Calculated properties

r²SCAN+rVV10 predicts that a Fe dopant on a Ti site in 1T-TiS2 (1 in 9) has a substitution energy E_sub of 4.08 eV. HSE06 predicts that a (100) thin film of Fe2Pt2Ni5 (about 12 Å thick (on the ordered crystal's own axes)) has a computed band gap of 0.00 eV. PET-MAD-S 1.6 (machine-learned potential) gives MgHgTe2 in No. 31 a lowest zone-centre optic mode frequency (negative when imaginary) of 20.20 cm⁻¹. rMS-RPBEl gives a (11-20) thin film of HfZrBiSb (about 10 Å thick, with Pb for the outermost Bi) a computed band gap of 0.00 eV. HSE06 predicts that a Si dopant on an Al site (next to 2 As and 2 P) in InAl3P2As2 in No. 115 (1 in 12) (remark: doubtful: the k-mesh, or the interpolation on it, may be too coarse) has a total spin magnetic moment of the cell of 0.500 Bohr magnetons and a largest single-site spin moment (m_max) of 0.058 Bohr magnetons. HSE06 predicts that CaMgLa4S6 in No. 10 has a computed band gap of 0.00 eV. HSE06 gives the FePd3(11-20) surface in No. 166 (6.8 Å film) a computed band gap of 0.00 eV. In experiments on bulk FePd3 (Pm-3m), the band gap is 0 eV (a metal, no gap). r²SCAN+rVV10 gives a neutral missing Se atom (site 2 of 2) in Ba4SSe3 in No. 166 (32-atom cell) (remark: doubtful: the moment doesn't fit the electron count, so bands are partly filled on this k-mesh) a total spin magnetic moment of the cell of 0.906 Bohr magnetons and a largest single-site spin moment (m_max) of 0.022 Bohr magnetons. MACE-MPA-0 (machine-learned potential) gives a Se dopant on an O site (site 1 of 2) in CsK2YbP2O8 in No. 164 (1 in 16) a substitution energy E_sub of 2.51 eV. r2SCAN gives a Bi dopant on a Sb site (6-fold site) in kagome KV3Sb5 (1 in 15) a substitution energy E_sub of 0.71 eV. PBEsol predicts that a (001) thin film of CrIr2 (about 8 Å thick ({0001} on the underlying hexagonal axes), with Au for the outermost Ir) (remark: doubtful) has a workfunction of 5.26 eV. HSE06 predicts that Li2LaSbO4 in Imma (remark: doubtful: the cell and its end members may not have kept one structure) has a ΔH_mix relative to LiLaO2 (P4/nmm) and LiSbO2 (P4/nmm) of 23.16 meV atom⁻¹. HISS predicts that a neutral missing Mn atom in Rb2NaMnH6 in No. 164 (60-atom cell) has a computed HOMO-LUMO gap of 2.351 eV and a total spin magnetic moment of the cell of 13 Bohr magnetons. HSE06 gives a Sb dopant on a Hf site in tetragonal SrHfO3 in No. 140 (1 in 6) a computed HOMO-LUMO gap of 0.000 eV. r2SCAN predicts that the (110) surface of Nb2VMo in F-43m (8.9 Å film) has a mean nearest-neighbour distance of 2.613 Å, a vertical distance between the film's topmost and bottommost nuclei of 6.787 Å and a shortest interatomic distance d_min of 2.557 Å. r²SCAN+SOC predicts that a neutral missing Y atom in YRh2GaSi in No. 129 (30-atom cell, from the pure elements) (remark: doubtful: it includes the strain energy of another functional's geometry) has a defect formation enthalpy ΔH_f of 4.08 eV.